Simulation summary

Within r2SCAN meta-GGA, LaRu (P63/mmc) is found to have a formation energy of -0.24 eV per atom.